Simulation summary

We ran r2SCAN meta-GGA on ScMgPt2 [Fm-3m] and found that its volume is 17 A^3/atom.